Calculated properties

Cl at the Ir/TiN coincidence phase boundary with (111) planes facing each other and N-terminated TiN, one solute atom per 1.02 nm², matched at 16:13 surface cells, rotated by 13.9°, TiN strained by 0.8% and 0.8% by r2SCAN meta-GGA (remark: not checked against measurements; an idealized interface, with no sites tried inside the TiN) => solute segregation energy to the free Ir fracture surface relative to a substitutional site in bulk Ir (negative if bound) -6.48 eV
Zn-doped Ir Σ5 (210)[001] symmetric tilt grain boundary (fcc), one solute atom per 0.83 nm² by r2SCAN meta-GGA (remark: not checked against measurements; the fracture surfaces are metastable) => free-surface segregation energy, ΔE_seg^FS, relative to substitutional solute in bulk Ir, for the lowest-energy site on either fracture surface (negative = segregation favored) -1.56 eV